Computed values

| Formula | Case | Method | Remark | Result |
|---|---|---|---|---|
| CH3CC(O)CHC adsorbate on Ru(0001) | - | rev-vdW-DF2 | this method missed its lab check | ΔEf (vs. CH4(g), H2O(g), H2(g)) 4.68 eV |
| SiH2SiH2 adsorbate on Mo(111) | - | optB88-vdW//rev-vdW-DF2 | the same calculation in rev-vdW-DF2 missed its lab check | formation energy with SiH4(g) and H2(g) as reference states -2.95 eV |
| Ru(tmm)(CO)2 adsorbed on Al-terminated RuAl(100) | tmm: trimethylenemethane | optB88-vdW//rev-vdW-DF2 | the same calculation in rev-vdW-DF2 missed its lab check; a bond is so stretched that an adsorbate may be little more than its pieces | energy of formation from Ru(s), CH4(g), H2O(g) and H2(g) 4.93 eV |
| Al(N(CH3)2)3Cl adsorbed on the Al/Ir-terminated IrAl(110) surface | - | RPBE//rev-vdW-DF2 | the same calculation in rev-vdW-DF2 missed its lab check | formation energy E_f with respect to solid aluminum and gaseous CH4, NH3, HCl and H2 5.30 eV |
| interstitial chlorine in amorphous gallium zinc oxide (Ga:Zn = 2:1) | at a site where it rests at charge -1 as a chloride ion, with Cl bonded to Zn at 2.48 Å, Zn at 2.56 Å, Ga at 2.70 Å, Zn at 2.77 Å, Fermi level at the conduction band minimum, against ½Cl2 | HISS | a learned potential made the glass; not checked against measurements; one site in one model | defect formation energy, q = -1 -2.40 eV |
| F at an interstitial site in low-density amorphous InGaZnO4, ρ = 5.53 g cm⁻³ | site where it relaxes to a fluoride ion in the -1 charge state, F coordinated to Zn (1.98 Å) and In (2.09 Å), Fermi level at the CBM, relative to ½F2 | HSE06 | a learned potential made the glass; not checked against measurements; one site in one model | defect formation energy, q = -1 -3.70 eV |
| amorphous Ru70Ta30 with an Ru vacancy | arithmetic mean over sites | r2SCAN | not checked against measurements; a learned potential made the glass; sites were chosen for an easy hop of the host's atom | E_f (vs. bulk Ru) 1.84 eV |
| a-InGaZnO (In:Ga:Zn = 1:3:6) with one O atom replaced by Cl | on a threefold O site with Ga (1.82, 1.83 Å) and Zn (1.98 Å) neighbors in the defect-free host, Fermi energy at the conduction band edge, with respect to ½Cl2 and ½O2 | r2SCAN | a learned potential made the glass; not checked against measurements; one site in one model | defect formation energy, q = +1 2.64 eV |